We ran HSE06 (relaxed in HSE06) on F on O's site in amorphous Ga-Zn oxide (Ga:Zn = 1:2) (at an O site originally bonded to Ga at 1.85 Å, Zn at 1.97 Å, Zn at 2.02 Å, Zn at 2.12 Å) (remark: a learned potential made the glass; not checked against measurements; one site in one model) and found that its Fermi level, counted upwards from the conduction band minimum, at which the ion takes two electrons and parts into a neutral O vacancy and a distant ion (charge +1) is 0.22 eV. When the etch step (*Si)2(*SiH)SnH + H2O2(g) → (*Si)2SnH(OH) + *SiH(OH) (H2O2 breaking the Sn-Si dimer bond; Sn in place of the reacting Si atom) on (2×1) Si(100) with one hydrogen atom chemisorbed on each atom of the surface dimers (supercell cross-section 1.18 nm²) is calculated with r2SCAN+rVV10, the Sn-O distance at the transition state (a bond that the reaction forms) is 3.43 Å, the Si-O distance at the transition state (a bond that the reaction forms) is 1.98 Å, the O-O distance at the transition state (a bond that the reaction breaks) is 1.74 Å, the Sn-Si distance at the transition state (a bond that the reaction breaks) is 2.66 Å and the lower bound on the transition state's imaginary frequency is 715 cm-1. We ran ωB97M-V/SMD//B3LYP-D4 on the first intermediate formed when H₂F₃⁻ cleaves the Si-N bond of Si(NH₂)₂(OH)-NH₂ (a silicon nitride model cluster) in water (3 further explicit waters, etchant at 1 mol/L, associative path; at this point: adduct) and found that its Si-N Wiberg bond order (bond to the leaving group) is 0.81, its intrinsic atomic orbital charge on the central Si is 1.81 e, its intrinsic atomic orbital charge on the leaving N is -1.05 e and its Si-F Wiberg bond order (new bond) is 0.49. When CH3 adsorbed on Al-terminated θ-CuAl2(001) precovered with 3.8 (Cp) per nm² (1.83 nm² cell) is calculated with RPBE//rev-vdW-DF2 (remark: the same calculation in rev-vdW-DF2 missed its lab check on clean surfaces; the surface itself rearranges; the search may have missed a lower arrangement of the layer; the clean surface's cell may differ in width), the change in adsorption energy from the clean surface (positive if weaker) is 0.73 eV. When polar Pca2₁ HfO₂ with cation-site fractions of 6.25% Mg and 6.25% Mo (fully relaxed, single Hf₂₈Mg₂Mo₂O₆₄ SQS) is calculated with GGA-PBEsol (remark: not checked against measurements), the calculated band gap (counting any defect levels) is 1.87 eV. When the ligand transfer F* + B(CH3)3 → CH3* + BF(CH3)2, which hands CH3 to a top Hf atom (originally bonded to 5 F and 1 O) on a-HfO₂ with 6.7 F/nm² (1.19 nm^2 surface supercell) is calculated with r2SCAN+rVV10 (remark: one patch of a glass that a learned potential made; the surface is metastable, as it has a lower form), the length of the new C-Hf bond in the product is 2.19 Å. We ran r2SCAN on HSE06 geometries on a Si_La-Sr_La pair in hexagonal La₂O₃ in P3̄m1 (charge +1, spin 1/2, about C1 symmetry, nucleus: O with 4 La at 2.37 to 2.45 Å, 2.88 Å from the atom with the most spin) (remark: a lower, rearranged state exists; in a test radical the isotropic part was over 25% off the all-electron value) and found that its isotropic ¹⁷O hyperfine coupling a is -7.31 MHz and its axial ¹⁷O hyperfine coupling b (A∥ = a + 2b) is -8.21 MHz. We ran r2SCAN on HSE06 geometries on Mg on Hf's site next to W on Hf's site in HfZrO4 in Pc (polar orthorhombic phase, Hf and Zr in alternate (001) planes, charge -1, spin 1/2, about C1 symmetry, nucleus: O with 1 W at 2.06 Å, 2 Zr at 2.17 to 2.30 Å and 1 Hf at 2.29 Å, 2.06 Å from the atom with the most spin) (remark: in a test radical the isotropic part was over 25% off the all-electron value) and found that its isotropic ¹⁷O hyperfine coupling a is -3.75 MHz and its axial ¹⁷O hyperfine coupling b (A∥ = a + 2b) is -4.77 MHz. We ran BEEF-vdW on rev-vdW-DF2 geometries on an ordered monolayer of the phosphonic acid C7H9O3P (R-PO(OH)2 → RPO3H* + H*, R = benzyl, H* on a surface anion) on Al₂O₃(0001) (α phase, clean surface) (remark: not checked against measurements; a small difference, which magnifies errors; at one density or more, protons moved, so the layer isn't quite the equation's product; at one density or more, includes a rearrangement of the surface) and found that its reaction energy per added molecule (on going from 2.56 to 3.41 per nm², negative if favourable) is -1.3 eV. When the gas-phase ion-pair formation e⁻ + SnMe(NMe2)3 → SnMe(NMe2)2⁻ + NMe2⁺ (rearranged) + e⁻ is calculated with PBE0-D3(BJ)//ωB97X-D3(BJ) (remark: not checked against measurements), the thermochemical threshold energy at 0 K is 6.39 eV. We ran ωB97M-V//ωB97X-D3(BJ) on gas-phase CH₃OH activation by MoI₄ through oxidative addition to yield MoH(CH₃O)I₄ (remark: this method missed its lab check on activation energies; spin-contaminated) and found that its activation enthalpy at 298 K (from separated reactants, singlet path) is 201.1 kJ/mol. When tantalum diffusing by the vacancy mechanism in Nb₄N₃ in I4/mmm (substitutional on the Nb site, paired with a Nb vacancy, chemical potentials limited by the elemental phases or spontaneous vacancy formation, competing compounds neglected) is calculated with PBEsol on r2SCAN geometries (remark: the same calculation in r2SCAN missed its lab check; diffusion in real samples may be far faster), the activation energy of diffusion with equilibrium vacancies (Nb-rich) is 5.57 eV and the activation energy of diffusion with equilibrium vacancies (N-rich) is 3.54 eV. When one impact of a neutral 35 eV Ar atom on reconstructed variant of F-bearing amorphous SiO₂ (normal incidence, aimed 0.1 Å from the highest Si atom, on a line passing 0.89 Å from an F 0.8 Å above the top and 0.10 Å from an Si 0.4 Å below the top, slab at 0 K) is calculated with r²SCAN (remark: not checked against measurements; one trajectory, not a mean; a learned potential made the glass), the lasting energy change (of the relaxed slab and whatever left it, at rest, over the untouched slab and the free projectile) is 3.96 eV. We ran r2SCAN with semicore states on an O atom (bonded to 3 In and 1 Ga at 1.91 to 2.52 Å) in amorphous indium gallium oxide with an atomic In:Ga ratio of 2:1 (melt-quench model no. 4, without defects) (remark: such values missed their lab check; a learned potential made the glass; the sign means little, as η is near 1) and found that its quadrupole coupling C_Q of ¹⁷O is -3.02 MHz. When Ag on Zn's site next to a vacancy of Zn in wurtzite ZnO in P63mc (net spin 1 μB at charge 0 and 0 μB at charge -1) is calculated with HISS (remark: this method missed its lab check), the transition level above valence band (0/-1) is 1.24 eV and the transition level below conduction band (0/-1) is 2.22 eV. We ran DD-PBE0 on HSE06 geometries on an Al_Si-Ti_Hf pair in zircon-type HfSiO₄ (charge +2, spin 3/2, about C1 symmetry, nucleus: Ti with 7 O at 1.93 to 2.30 Å, part of the defect, 4.64 Å from the atom with the most spin) (remark: transition-metal guests' couplings missed their lab check; the orbital term is left out, and may be large) and found that its axial ⁴⁷Ti hyperfine coupling b (A∥ = a + 2b) is 0.08 MHz. We ran optB88-vdW//rev-vdW-DF2 on the dissociation of adsorbed SiH₂CH₃ into adsorbed SiHCH₃ and H on Mo/Si-terminated tetragonal MoSi₂(110) (remark: the same calculation in rev-vdW-DF2 missed its lab check) and found that its activation barrier from the adsorbed reactant is 0.28 eV. When Ga on Ti's site next to a vacancy of O in rutile TiO2 in P42/mnm (charge 0, spin 1/2, about C1 symmetry, nucleus: Ti with 6 O at 1.86 to 2.03 Å, 2.83 Å from the atom with the most spin) is calculated with PBEsol on HSE06 geometries (remark: hardly checked against measurements for such a metal; the defect's images may have set the spin's place; the orbital term is left out, and may be large), the axial ⁴⁷Ti hyperfine coupling b (A∥ = a + 2b) is -1.71 MHz. We ran HISS on an O vacancy capturing one H in amorphous In-Si-O (In:Si = 14:1) (mean over sites, Fermi level at the conduction band minimum, against ½O₂ and ½H₂) (remark: a learned potential made the glass; not checked against measurements) and found that its formation energy (charge +1) is 3.26 eV. We ran transition-state theory on r2SCAN+rVV10 on the reaction In (adatom) + Ge (top layer) → In (top layer) + Ge (adatom) (an adatom's exchange into the top layer) on bare Ge(001)-2×1 surface (periodic surface cell, 2.56 nm²) (remark: not checked against measurements; may be too high, as neighbouring dimers tilt alike at a saddle) and found that its log10 of the rate constant of crossing the barrier in s⁻¹ (300 °C) is 1.9, its log10 of the rate constant of crossing the barrier in s⁻¹ (400 °C) is 3.5 and its log10 of the rate constant of crossing the barrier in s⁻¹ (500 °C) is 4.7. When an ordered monolayer of the carboxylic acid C12H24O3 (R-COOH → RCOO* + ½ H2, R = 11-hydroxyundecyl) on clean tantalum (110) surface (areal density 3.72 nm⁻², 2-molecule supercell) is calculated with rev-vdW-DF2 (remark: this kind of calculation missed its lab check; such tilts were far too large; a carboxylate has bent over, and binds through its carbon too), the mean tilt of the tails from the surface normal is 50.5 degrees. We ran HSE06 ΔSCF on a Si atom (bonded to 1 O at 1.68 Å, 2 Si at 2.34 to 2.46 Å and 1 Ge at 2.44 Å; 1.4 Å from the defect's centre; 0.9 Å into the amorphous SiO2 from the interface) at an O vacancy (charge 0; 1.8 Å into the amorphous SiO2 from the interface) in a stack of SiO₂/Si₀.₇₅Ge₀.₂₅(001) strained to Si (remark: atoms' shifts narrowly missed their lab check; one small model of the interface; the alloy is an ordered stand-in; the frozen core made Si's shifts 12% too large in test molecules; includes this model's interface dipole) and found that its core-level Si 2p binding-energy shift (relative to the mean line inside the Si0.75Ge0.25 without the defect) is 1.17 eV. When an O atom (bonded to 2 Ga and 1 Zn; 3.43 Å from the defect) at an O vacancy (charge +2; the missing O was bonded to 2 Ga and 1 Zn; nearest metals Ga at 1.8 Å, Zn at 2.3 Å, Ga at 2.4 Å, Ga at 3.1 Å and Ga at 3.1 Å) in amorphous gallium zinc oxide with an atomic Ga:Zn ratio of 2:1 is calculated with r²SCAN (remark: such values missed their lab check; a learned potential made the glass), the quadrupole coupling C_Q of ¹⁷O is 5.05 MHz and the field-gradient asymmetry η is 0.48. When the attack of aqueous HF₂⁻ that breaks the Si–Si bond of the Si cluster model Si(OH)₃-Si(OH)₃ (plus 3 explicit H2O, etchant conc. 1 M, proceeding associatively) is calculated with ωB97M-V/SMD//B3LYP-D4 (remark: this method missed its lab check), the electronic energy of the reactant complex relative to the separated reactants is -77.7 kJ/mol, the electronic energy of the first transition state relative to the separated reactants (Si-F forms) is -49.3 kJ/mol, the electronic energy of the first intermediate relative to the separated reactants (adduct) is -61.0 kJ/mol, the electronic energy of the second transition state relative to the separated reactants (Si-Si breaks) is -12.5 kJ/mol, the electronic energy of the second intermediate relative to the separated reactants (with the bond broken and a new group on the center) is -40.4 kJ/mol and the electronic energy of the third transition state relative to the separated reactants (H transfer) is -23.7 kJ/mol. We ran harmonic transition-state theory on RPBE//rev-vdW-DF2 on the decomposition of surface-bound CO₂ to surface-bound CO and O on Si-terminated Mo₃Si(110) bearing a CO precoverage of 3.0 per nm² (cell cross-section 1.35 nm^2) (remark: any barrier to entering the layer is left out) and found that its log10 of the reaction probability per collision from the gas (300 °C, if the layer doesn't block it) is -7.9. When W_Si in 4H-SiC in P6₃mc (4H structure, defect on Si_k with net charge +1 and 1 unpaired electron) is calculated with GGA-PBEsol (remark: its small supercell probably lowers the symmetry; rough, as its electronic state depends on the k-points; the force constants are rough; sensitive to a small gap between the defect's levels), the on-site force constant of W (softest direction) is 18.2 eV/Å², the on-site force constant of W (intermediate direction) is 31.1 eV/Å² and the on-site force constant of W (stiffest direction) is 39.0 eV/Å². We ran HSE06 on r2SCAN geometries on an O atom (bonded to 1 In and 2 Ga; 3.03 Å from the defect) at interstitial H (charge -1; as H on metal; nearest metals Ga at 1.8 Å, In at 2.0 Å, In at 2.7 Å, Ga at 3.2 Å and In at 3.4 Å) in amorphous indium gallium oxide with an atomic In:Ga ratio of 1:2 (remark: such values missed their lab check; a learned potential made the glass; usually not the lowest form at this charge) and found that its quadrupole coupling C_Q of ¹⁷O is 4.85 MHz. We ran HSE06 ΔSCF on r2SCAN geometries on an O atom (neighbours In at 2.08 Å (which has 3 O), In at 2.12 Å (5 O), In at 2.26 Å (5 O), In at 2.52 Å (6 O); 2.87 Å from the defect) at an O vacancy (charge 0; the missing O was bonded to 4 In; nearest metals In at 1.4 Å, In at 2.1 Å, In at 2.2 Å, In at 2.5 Å and In at 3.8 Å) in amorphous In-Ga-Zn oxide (In:Ga:Zn = 10:1:1) (remark: not checked against measurements; a learned potential made the glass; it may ionize in a larger cell) and found that its core-level O 1s binding-energy shift (relative to its element's mean in the defect-free film) is -0.42 eV. We ran r2SCAN+rVV10 on wurtzite GaN containing 33.3 at.% neodymium relative to total cations (zero stress, one Ga₃₂Nd₁₆N₄₈ special quasirandom structure (SQS), single-domain) (remark: not checked against measurements) and found that its piezoelectric constant e33 is 1.23 C/m², its piezoelectric constant e31 is -0.80 C/m², its piezoelectric constant e15 is -0.50 C/m² and its piezoelectric constant e31,f of a clamped film is -1.41 C/m². When a Ga atom (bonded to 4 O; 3.66 Å from the defect) at an O vacancy holding one H (charge +1; as H on metal; the missing O was bonded to 1 In and 2 Ga; nearest metals Ga at 1.8 Å, In at 2.3 Å, Ga at 3.0 Å, Ga at 3.6 Å and Ga at 3.7 Å) in amorphous indium gallium oxide with an atomic In:Ga ratio of 1:5 is calculated with r²SCAN (remark: such values missed their lab check; a learned potential made the glass; includes a lasting rearrangement of the glass), the quadrupole coupling C_Q of ⁷¹Ga is 11.2 MHz and the field-gradient asymmetry η is 0.81. When a Ga_As-Si_As pair in GaAs (charge 0, spin 1/2, about C1 symmetry, nucleus: As with 4 Ga at 2.45 to 2.47 Å, 4.01 Å from the atom with the most spin) is calculated with DD-PBE0 on HSE06 geometries (remark: sensitive to the k-mesh), the quadrupole coupling eQVzz/h of ⁷⁵As is -27.8 MHz and the net spin on the atom (in its Voronoi cell) is 0.061 electrons. We ran r²SCAN on a N_Se-Va_Se pair in 2H-WSe₂ in P6₃/mmc (2H polytype, at the measured lattice, charge 0, C1 but nearly C3v symmetry, local vibrational mode: the 2nd highest of 3) and found that its share of the mode's kinetic energy (on the defect's N) is 0.96 and its angle of the motion from the c axis (for the defect's N) is 88 degrees.